First-principles data

With harmonic transition-state theory on rev-vdW-DF2, we obtain for the surface reaction CH<sub>2</sub>CH(CH<sub>2</sub>)O(ads) + O(ads) → CH<sub>2</sub>CH(CH)O(ads) + OH(ads) on Ir(100) (remark: this method missed its lab check on barriers) a 200 °C forward rate constant per site at unit coverages, log10(k/s⁻¹) of 4.1, a 300 °C forward rate constant per site at unit coverages, log10(k/s⁻¹) of 5.6, a 400 °C forward rate constant per site at unit coverages, log10(k/s⁻¹) of 6.7 and a log₁₀(k_−1/s⁻¹), reverse step, per site with θ = 1 for each reacting adsorbate, T = 300 °C of 4.9. Calculations on the reaction Rh(EtCp)(CO)2* → Rh(EtCp)(CO)* + CO* on Rh(111) precovered with 1.3 (EtCp) per nm² (1.57 nm² of surface per periodic cell) with harmonic transition-state theory on r2SCAN+rVV10//rev-vdW-DF2 (remark: the same calculation in rev-vdW-DF2 missed its lab check on clean surfaces' barriers; the slab's lower magnetic state isn't used; may be too fast, as any rise to the separated fragments isn't counted) yield a log10 of the rate constant of the forward reaction in s⁻¹ at 200 °C of 11.8, a log10 of the rate constant of the forward reaction in s⁻¹ at 300 °C of 11.9, a log10 of the rate constant of the forward reaction in s⁻¹ at 400 °C of 12.0 and a log10 of the reactive uptake coefficient at 300 °C, excluding site blocking by the layer of 0.0. Calculations on CH<sub>3</sub>OH* → CH<sub>3</sub>* + OH* on Mo(110) precovered with 8.9 Cl atoms/nm² (1.12 nm² of surface per periodic cell) with harmonic transition-state theory on RPBE//rev-vdW-DF2 (remark: the layer rearranges into a higher form than its reference, and a lower one may exist; the reactant is unbound in this method, so this means little) yield a log10 of the rate constant of the forward reaction in s⁻¹ at 200 °C of -12.3, a log10 of the rate constant of the forward reaction in s⁻¹ at 300 °C of -8.2 and a log10 of the rate constant of the forward reaction in s⁻¹ at 400 °C of -5.3. Calculations on the cleavage of CH<sub>2</sub>CH* into C<sub>2</sub>H<sub>2</sub>* and H* on the Al/Cu-terminated (101) surface of θ-phase CuAl<sub>2</sub> with harmonic transition-state theory on RPBE//rev-vdW-DF2 yield a log10 of the rate constant of the forward reaction in s⁻¹ at 200 °C of 1.0, a log10 of the rate constant of the forward reaction in s⁻¹ at 300 °C of 3.0, a log10 of the rate constant of the forward reaction in s⁻¹ at 400 °C of 4.5 and a log₁₀(k_−1/s⁻¹), reverse step, per site with θ = 1 for each reacting adsorbate, T = 300 °C of 4.7. Calculations on the reaction Ru(cymene)(tmm)* + O* → Ru(CH2C(CH)CH2)(cymene)* + OH* on Ru(0001) precovered with 5.0 O per nm² (1.59 nm² cell, cymene: p-cymene, tmm: trimethylenemethane) with harmonic transition-state theory on r2SCAN+rVV10//rev-vdW-DF2 (remark: the same calculation in rev-vdW-DF2 missed its lab check on clean surfaces' barriers; may be too fast, as any rise to the separated fragments isn't counted) yield a 200 °C forward rate constant per site at unit coverages, log10(k/s⁻¹) of 5.2, a 300 °C forward rate constant per site at unit coverages, log10(k/s⁻¹) of 6.7 and a 400 °C forward rate constant per site at unit coverages, log10(k/s⁻¹) of 7.7.